Computed values

hydroxylated α-cristobalite SiO2(101) (single silanols, 4.9 OH/nm²), band of the bend of OH bonded to Si (the higher in wavenumber of 2 such; one mode per cell) at the reacting site after the step O-Ru(C5H5)* + H2O + H2O → O-Ru(OH)* + CpH + H2O (earlier: RuCp2 binds at O-H and loses Cp as CpH), 1.6 nm² per periodic cell | DFT-PBEsol (remark: such values missed their lab check in r2SCAN+rVV10; the product may have lower forms) | harmonic frequency: 1121 1/cm
ordered Mg0.125Zn0.875Se in F-43m, Rh substitutional on Mg, alloy with ordered site occupancies | DFT-r2SCAN (remark: the spin is unsure) | number of unpaired spins in charge state +2: 1 | number of unpaired spins in charge state +1: 2 | number of unpaired spins in charge state 0: 3 | number of unpaired spins in charge state -1: 2 | Rh local moment for q = +2 (PAW sphere): 0.60 Bohr magnetons | Rh local moment for q = +1 (PAW sphere): 1.22 Bohr magnetons